{"compound": "(100) Ba₃AlO₄F surface", "space_group": "Pnma, #62", "system": "outermost layer O (out of OF), subsurface F (out of OF), 2 Ba, Al, 2 O, Ba, O, O, Ba, 2 O, Al, 2 Ba, OF, OF and 2 Ba, from the bulk band edges", "method": "DFT-r2SCAN", "E_vac − E_VBM [eV]": 4.70}
{"compound": "OsTe2", "space_group": "Pnnm", "system": "O on Te's site, in the growth that favours it most", "method": "r2SCAN with HSE06 band edges", "remark": "further charges may be stable", "energy of formation for net charge -4 with the electron chemical potential at the VBM [eV]": 8.14}
{"compound": "(101̄0) dhcp La surface", "system": "outermost layer La, subsurface 2 La", "method": "DFT-r2SCAN", "outward relaxation of surface La atoms relative to the slab center [Å]": -0.18}
{"compound": "AgNiSbS₃", "space_group": "P2₁2₁2₁, #19", "system": "Sn-on-Sb substitution", "method": "r2SCAN with HSE06 band edges", "unpaired electron number in the q = 0 state": 1, "unpaired electron number in the q = -1 state": 0.00}
{"compound": "ordered CdTe₀.₂₅Se₀.₂₅S₀.₅", "space_group": "I4̄2m, #121", "system": "vacancy on the Te sublattice", "method": "r2SCAN+rVV10 with HSE06 band edges", "remark": "further charges may be stable", "ZPL energy for electron capture by the +1 charge state [eV]": 1.07, "reorganisation energy λ for electron capture by a centre of charge +1 [eV]": 0.75, "⟨ħω⟩ (e⁻ capture, initial q = +1) [meV]": 13, "lower bound on the Huang–Rhys factor S for electron capture in charge state +1": 56.3, "classical ΔE_b for nonradiative electron capture at charge +1 [eV]": 0.04}
{"compound": "(001) Ca₄PNSe surface", "space_group": "Cmcm, #63", "system": "outermost layer a half-occupied layer of Ca, subsurface Ca₂PNSe, from the bulk band edges", "method": "DFT-r2SCAN", "electron affinity (EA) [eV]": 0.85}
{"compound": "(0001) Mg₃In surface", "space_group": "P6₃/mmc, #194", "system": "outermost layer Mg₃In, subsurface Mg₃In", "method": "DFT-r2SCAN", "half the trace of the surface stress tensor (tensile positive) [N/m]": 0.9}
{"compound": "BiSiSe3", "space_group": "R-3", "system": "Sb on Se's site", "method": "r2SCAN+rVV10 with HSE06 band edges", "remark": "further charges may be stable", "transition level ε(1+/1−) measured from the VBM [eV]": 0.05, "transition level ε(1+/1−) measured down from the CBM [eV]": 1.25}
{"compound": "(221̄) C₁₂H₁₆CaK₂N₁₂O₁₆ surface", "space_group": "C2/m, #12", "system": "outermost layer HO (out of HON), subsurface H (out of C₂H₂ON), CN (out of CHN), HO₂, a half-occupied layer of K₂C₂, HON, H (out of CHN), C₂HON (out of C₂H₂ON), N (out of HON) and CHON", "method": "r2SCAN+rVV10", "energy of filled surface states above the top of the valence band [eV]": 0.18, "half the trace of the surface stress tensor (tensile positive) [N/m]": 0.2}
{"compound": "Ca₂NF", "space_group": "Fd3̄m, #227", "system": "Li-on-Ca substitution, at the defect's most favorable μ limit", "method": "r2SCAN with HSE06 band edges", "remark": "further charges may be stable", "formation energy ΔE_f with the Fermi level at the center of the bandgap [eV]": 0.78}
{"compound": "Co3GaGe2", "space_group": "P6/mmm", "system": "(10-11) surface, ending in half a plane of CoGa over Ge", "method": "DFT-r2SCAN", "sphere-integrated magnetisation of the outermost cobalt atoms [μ_B]": 1.60}
{"compound": "HoCuSb2", "space_group": "P4/nmm", "system": "Cu and Sb on each other's sites, charge: 0", "method": "DFT-r2SCAN", "site-exchange energy for two neighboring atoms [eV]": 3.06}